Simulation summary

r²SCAN predicts that rhombohedral GaPt₆Ca₂B [R3̄m] has an enthalpy of formation of -0.82 eV/atom.

r2SCAN+rVV10 gives triclinic C₁₂H₁₂Cl₂N₂O₃ [P1̄] a closest H–N contact distance of 1.03 Å, a closest C–H contact distance of 1.08 Å, a closest C–O contact distance of 1.21 Å, a minimum N–N interatomic distance of 1.29 Å, a closest C–N contact distance of 1.32 Å and a minimum C–C interatomic distance of 1.38 Å.